{"formula": "Ni3ZnSi2", "sg": "P6/mmm", "xc": "AM05", "formation energy [eV per atom]": -0.48}
{"formula": "HgSnCs2Br6", "sg": "R-3", "case": "under biaxial strain of +3.6% in the (0001) plane", "xc": "vdW-DF", "volume [Å3/atom]": 39.3}
{"formula": "CoAsTe", "sg": "Pmn2_1", "xc": "r2SCAN meta-GGA", "B0 [GPa]": 114}
{"formula": "ZnBeTe2", "sg": "Cm", "xc": "HSE06 hybrid DFT", "average distance from Be to its 4 nearest neighbors [Å]": 2.464}
{"formula": "Al2NbCu", "sg": "P4/mmm", "xc": "DFT-LDA", "volume [Å3/atom]": 14.2}
{"formula": "indium mononitride", "case": "under biaxial strain of -1.5% in the (10-10) plane", "observed": "unstrained InN (wurtzite, P63mc): band gap = 0.7 eV (298 K, approximate)", "xc": "mTASK", "calculated Eg [eV]": 0.44}
{"formula": "CuAgLaY", "sg": "F-43m", "xc": "WC", "electronic density of states near the Fermi level (within about 0.2 eV) [states/eV per atom]": 0.846}
{"formula": "CaNi2InZn2", "sg": "P-3m1", "case": "on the lattice of CaNi2AgZn2", "xc": "GGA-PBEsol", "remark": "without LO-TO splitting", "top zone-centre optical mode [1/cm]": 233}
{"formula": "AgPdYMg", "sg": "R3m", "case": "in the MgLaPdAg lattice", "xc": "WC", "electronic density of states near the Fermi level (within about 0.2 eV) [states/eV per atom]": 0.609, "average vF [10⁵ m/s]": 5.376}
{"formula": "Pt2TaMg", "sg": "P4/mmm", "xc": "GGA-PBEsol", "elastic stiffness constant C13 [GPa]": 127.9, "elastic stiffness constant C33 [GPa]": 248.1, "elastic stiffness constant C44 [GPa]": 118.1, "free-carrier plasma energy averaged over all directions [eV]": 5.770, "intraband plasma frequency ωp (E ∥ ab) [eV]": 5.599, "Drude plasma energy ħω_p along the c axis [eV]": 6.098}
{"formula": "CsKYInCl6", "sg": "R3", "xc": "GGA-PBEsol", "electron effective mass [m_0]": 1.02}
{"formula": "WNb", "sg": "Cmmm", "xc": "PET-OMAD-S (machine-learned potential)", "shear modulus (VRH average) [GPa]": 66.83, "Hill-averaged Young's modulus [GPa]": 181.8, "Poisson's ratio (Voigt–Reuss–Hill average)": 0.360, "isotropic aggregate VP [km s⁻¹]": 4.686, "polycrystalline transverse sound velocity [km s⁻¹]": 2.191, "θD from elastic constants [K]": 288.4}